Simulation summary

Compound, Space group, Theory, Remark, Enthalpy of mixing ΔH_mix from the Pnnm end members Al2SiO5 and Ga2SiO5 [meV/atom]
ordered Al1.5Ga0.5SiO5, Pnn2, HSE06 hybrid DFT, doubtful: it includes the strain energy of another functional's geometry, 2.771
ordered Al0.75Ga1.25SiO5, P1, HISS, doubtful: it includes the strain energy of another functional's geometry, 3.622